Calculated properties

Calculations on WAl5 [P6322] with rev-vdW-DF2 yield a Δ_fH at T = 298 K within the harmonic approximation of -0.149 eV/atom.

Calculations on the reaction BH2* + H* → BH* + H2(g) (elimination from an adsorbed fragment; the group's H leaves with the other site's H) at the two atoms of one dimer (Ge-BH2 and Ge-H) on otherwise H-covered Si(001)-2×1 (2.36 nm² cell) with HSE06-D3(BJ)//r2SCAN+rVV10 (remark: not checked against measurements; other bonds change too; the surface rearranged as it relaxed) yield a product desorption energy of 0.05 eV.

With HSE06-D3(BJ)//r2SCAN+rVV10, we obtain for the reaction Ru(EtCp)* + H2 → RuH* + EtCpH on amorphous WO3 with 4.1 OH per nm² (a model of tungsten's native oxide), carrying the product of O-H* + Ru(EtCp)2 → O-Ru(EtCp)* + EtCpH (1.46 nm² cell) (remark: not checked against measurements; a structure isn't fully relaxed; one patch of a glass that a learned potential made; the reference surface relaxed to a lower form) an energy change of reaction from isolated reactants to adsorbed products of 1.12 eV and a by-product desorption energy of 2.00 eV.

With RPA@PBEsol//r2SCAN+rVV10, we obtain for pyridine adsorbed on bare monoclinic HfO2(-111) (coverage 0.76 per nm², intact) (remark: not checked against measurements) an adsorption energy E_ads (negative = exothermic) of -1.38 eV.

With scalar-relativistic CCSD(T), we obtain for the Si + Te system (two neutral atoms in free space) (lowest electronic state found, head-on collision, by centre-of-mass energy) (remark: not checked against measurements) a r_min at 1 eV of 1.758 Å, a r_min at 3 eV of 1.700 Å, a r_min at 10 eV of 1.562 Å, a r_min at 30 eV of 1.350 Å, a r_min at 100 eV of 1.051 Å and a r_min at 300 eV of 0.801 Å.

Calculations on the Br + Rh system (two neutral atoms in free space) (lowest electronic state found, relative to the separate atoms) with scalar-relativistic Hartree-Fock (remark: not checked against measurements; the basis may hold a barely bound electron too tightly) yield an interaction energy at a separation of 0.35 Å of 6487.2 eV and an interaction energy at a separation of 0.4 Å of 4576.3 eV.

With RPBE//rev-vdW-DF2, we obtain for the dissociation of Ni(CH3NC(CH2)NCH3)* into Ni* and CH3NC(CH2)NCH3* on Si-terminated NiSi2(111) (remark: this method puts whole depositions too far uphill) a reaction energy with each species adsorbed separately of -0.33 eV.

Calculations on a shorted capacitor of polar (Pca21) Hf0.5Zr0.5O2 (111) between Mo-ended MoN(0001) electrodes (6 cation planes thick, ordered alloy, NiAs-type MoN strained to fit the film, abrupt single-domain model, polarization counted from cubic fluorite) with r2SCAN+rVV10 (remark: not checked against measurements) yield a lower principal value of the electrode's lattice-mismatch strain when fitted to the film (positive if stretched) of -5.4 % and a principal strain ε_max of the electrode constrained to the film lattice (negative if compressive) of -2.9 %.

Calculations on the reaction N-H* + WCl5 → N-WCl4* + HCl on amorphous Si3N4 with 4.3 NH2 and 4.3 NH per 100 Å² of surface (1.16 nm² cell) with r2SCAN+rVV10 (remark: this method missed its lab check on barriers; its edge-sharing tetrahedra may be unusually reactive; one patch of a glass that a learned potential made; other bonds change too; the slab has a lower form) yield a ΔE_TS (vs. separated reactants) of -1.44 eV.

Calculations on an adatom of Ru on free-standing monolayer 2H-MoSe2 with HSE06 (remark: the same atoms are lower as another defect; not checked against measurements) yield a binding energy of the free neutral atom to the sheet (positive if bound) of 1.60 eV.

Calculations on ZrF(H2O)7³⁺ (aq) (dodecahedral, singlet) with ωB97M-V/SMD//B3LYP-D4 with no outer waters yield a Zr IAO atomic charge of 1.90 e, a q_IAO(F ligand) of -0.52 e, an average IAO charge per water ligand of 0.23 e and an IAO charge on the most positive H of 0.454 e.

With HSE06, we obtain for monoclinic (P21/c) HfO2 with Nb on 3.12% of the cation sites and N on 1.56% of the anion sites (stress-free, one quasi-random Hf31NbO63N cell) (remark: not checked against measurements) a ⟨ε_∞⟩ of 4.36.

With LAK with a full core hole on r2SCAN geometries, we obtain for an O atom (neighbours Zn at 1.87 Å (which has 4 O), Zn at 1.87 Å (4 O), Zn at 1.93 Å (4 O)) in amorphous In-Ga-Zn oxide (In:Ga:Zn = 5:1:6) (defect-free, quenched sample 3, 1 eV broadening, energy scale calibrated to ZnO's measured peak) (remark: such values missed their lab check; a learned potential made the glass) an onset energy of the oxygen K-edge NEXAFS spectrum at the 0.25 Mb level of 531.51 eV, an O K-edge XAS intensity-weighted average energy (IWAE, 528–548 eV) of 538.72 eV, an energy position of peak 1 of 3 in the O K-edge X-ray absorption near-edge structure of 535.1 eV, an O K-edge absorption peak energy (2nd of 3 peaks) of 542.6 eV and an energy of the 3rd of 3 absorption maxima at the oxygen K edge of 546.4 eV.

With r2SCAN, we obtain for an In atom (bonded to 6 O; 3.49 Å from the defect) at an O vacancy (charge +2; the missing O was bonded to 2 Ga and 1 Zn; nearest metals Ga at 1.7 Å, Zn at 1.9 Å, Ga at 1.9 Å, Zn at 3.3 Å and In at 3.3 Å) in a-In–Ga–Zn–O with cation ratio In:Ga:Zn = 1:1:2 (remark: such values missed their lab check, which had only other elements; a learned potential made the glass; the structure isn't a minimum in HSE06; includes a lasting rearrangement of the glass) an indium-115 quadrupolar coupling C_Q of 134 MHz and a η_Q of 0.31.

Calculations on a Ga atom (bonded to 4 O; to 5 O without the defect; 1.90 Å from the defect) at an O vacancy (charge +2; the missing O was bonded to 1 In, 1 Ga and 1 Zn; nearest metals Ga at 1.9 Å, In at 2.1 Å, Zn at 2.3 Å, Zn at 3.2 Å and Zn at 3.3 Å) in a-In–Ga–Zn–O with cation ratio In:Ga:Zn = 1:1:4 with LAK on r2SCAN geometries (remark: such values missed their lab check; a learned potential made the glass; includes a lasting rearrangement of the glass) yield a ⁷¹Ga quadrupolar coupling constant C_Q of -11.0 MHz.

With r2SCAN+rVV10, we obtain for the reaction Si-C + HCl → Si-Cl + H-C of one molecule with one Si-C bond in Si32C16O48H32 model of organosilicate glass (SiCOH) in which one bridge in four is CH2 (at one 1.87 Å bond picked for a low transition state, with the attacked Si bonded to 2 O and 2 C, and the leaving C to 2 H and 2 Si at angles of 109°, 110° and 111° to the bond, in the product) (remark: the glass is a bond-switching model) a distance between the attacked Si and the leaving C of 4.13 Å, a Si···Cl separation of the attacked centre and the guest molecule's Cl of 2.06 Å, a distance between the attacking molecule's chlorine and the transferring hydrogen of 2.56 Å and a separation between the departing carbon and the hydrogen being transferred of 1.09 Å.